First-principles data

* AlB$_2$As$_3$ [P-3m1], at 4.5 gigapascals: PBE+D3(BJ) lattice parameter a 3.342 Å, cell length c 18.65 Å, mass density 5.031 g/cm3, mean nearest-neighbour distance 2.064 Å
* GeSiO$_4$ [P2$_1$], at 4 gigapascals: GLLB-SC electron band mass 0.57 m0
* H$_4$CoO$_2$BrCl [Cm], (010)-layered antiferromagnetic order: GGA-PBE max. atomic spin moment m$_s$ 2.540 Bohr magnetons, energy relative to the ferromagnetically initialized state -5.26 meV per Co atom
* CuZr [Pm-3m], +1% (111) biaxial strain: EAM (force field) E$_{strained}$ − E$_{unstrained}$ 2.494 meV atom⁻¹, average in-plane normal stress (+ tensile, − compressive) 2.336 GPa
* In$_3$P$_2$As [P6$_3$mc]: DFT-LDA computed energy band gap 0.23 eV
* LaCr2B6 [Immm]: SevenNet-l3i5 (machine-learned potential) arithmetic mean of the Voigt and Reuss shear moduli 134.1 GPa, Young's modulus E in the Hill approximation 334.9 GPa, ν (Hill average) 0.249, polycrystalline longitudinal sound velocity 8.224 km/s, transverse sound velocity v$_t$ of the polycrystalline aggregate 4.755 km/s, Debye temperature from elastic constants 740.0 K
* HgSb$_4$ [P2$_1$/c]: GGA-PBE lowest optical phonon frequency at Γ (imaginary shown as negative) 18.49 cm-1
* SnGeS2Se2, sheet, +2% uniaxial strain along a shortest lattice vector, other dimensions held: r2SCAN meta-GGA mean nearest-neighbour distance 2.526 Å, out-of-plane distance between the outermost atoms 3.139 Å, shortest Ge–neighbor distance in the first coordination shell 2.506 Å, longest Ge–neighbour distance in the first coordination sphere 2.540 Å